Simulation summary

Calculations on CaAgSeCl (space group R-3m) with HSE06+D3 (remark: without LO-TO splitting) yield a highest Γ-point phonon frequency of 259 cm-1.
With DFT-HSE06, we obtain for orthorhombic ordered Be2Zr0.5Ti0.5 (space group Immm, no. 71) ((001) biaxial strain, ε_∥ = +1%, ε_⊥ = 0) (remark: without LO-TO splitting) a highest Γ-point phonon frequency of 620 cm-1.
Calculations on orthorhombic HfPbO4 (space group Pmmm, no. 47) with DFT-PBEsol (remark: without LO-TO splitting) yield a highest Γ-point phonon frequency of 718 cm-1.
Calculations on hexagonal CsKPdGe2 (space group P-6m2, no. 187) with SOGGA (remark: without LO-TO splitting) yield a highest Γ-point phonon frequency of 395 cm-1.
With DFT-r2SCAN, we obtain for rhombohedral KZn2BO3Cl2 (space group R32, no. 155) ((0001) biaxial strain, ε_∥ = +1.5%, ε_⊥ = 0) (remark: without LO-TO splitting) a highest Γ-point phonon frequency of 1240 cm-1.
Calculations on cubic cobalt(II) sulfide (space group F-43m, no. 216) with WC (remark: without LO-TO splitting) yield a highest Γ-point phonon frequency of 420 cm-1.
Calculations on monoclinic PbSi4C3Ge2 (space group Cm, no. 8) with DFT-PBEsol (remark: without LO-TO splitting) yield a highest Γ-point phonon frequency of 830 cm-1.
With DFT-r2SCAN, we obtain for CoNiGe4 (space group R-3m) (at 7.5 GPa) (remark: without LO-TO splitting) a highest Γ-point phonon frequency of 273 cm-1.
Calculations on Au4Mg3In5 (space group P-43m) with DFT-HSE06 (remark: without LO-TO splitting) yield a highest Γ-point phonon frequency of 211 cm-1.
With DFT-PBEsol, we obtain for orthorhombic Mn2SnTe4 (space group Cmmm, no. 65) (remark: not the ground state; without LO-TO splitting) a highest Γ-point phonon frequency of 171 cm-1.
Calculations on tetragonal ordered Mg0.2Cd0.8O (space group I-4, no. 82) with DFT-PBEsol (remark: without LO-TO splitting) yield a highest Γ-point phonon frequency of 506 cm-1.
Calculations on tetragonal ordered Si0.5Ge0.1Sn0.4 (space group I-4m2, no. 119) (8 GPa) with DFT-HSE06 (remark: without LO-TO splitting) yield a highest Γ-point phonon frequency of 410 cm-1.
Calculations on TlGa3Al2P6 (space group P3m1) with GFN1-xTB (tight binding) (remark: without LO-TO splitting) yield a highest Γ-point phonon frequency of 399 cm-1.
With DFT-PBEsol, we obtain for trigonal Pt2Cd3 (space group P-3m1, no. 164) (remark: without LO-TO splitting) a highest Γ-point phonon frequency of 185 cm-1.
With MACE-MPA-0 (machine-learned potential), we obtain for orthorhombic AgCu2AsS4 (space group Pmn21, no. 31) (remark: without LO-TO splitting) a highest Γ-point phonon frequency of 312 cm-1.
Calculations on monoclinic ThSe2Cl2 (space group C2/m, no. 12) ((001) biaxial strain, ε = +3%) with rVV10 (remark: without LO-TO splitting) yield a highest Γ-point phonon frequency of 263 cm-1.